Simulation summary

DFT-PBE run on Mn6PAs3 (Cmc21) finished: total magnetic moment per atom = 1.4 Bohr magnetons per atom